Computed values

Task: estimate the r²SCAN result for YB2C2 (P4/mbm) (wavelength: 633, thickness: 10).
Answer: contrast of the reflectance between polarisations at 633 nm 22 points